DFT results

When In2Ga5P7 (space group R3m) is calculated with DFT-r2SCAN, the harmonic average of the effective mass of holes over crystal directions is 0.279 m_0.
We ran DFT-HSE06 on InGa4AlNSb5 (space group Cm) (remark: doubtful: it includes the strain energy of another functional's geometry) and found that its E_form is -0.10 eV per atom.